Calculated properties

| Crystal | Symmetry | Theory | Reciprocal of the direction-averaged inverse hole effective mass [m_0] |
|---|---|---|---|
| LiTaPtZn | F-43m | r2SCAN meta-GGA | 0.319 |
| In2GaAl2N5 | I-4m2 | DFT-LDA | 0.370 |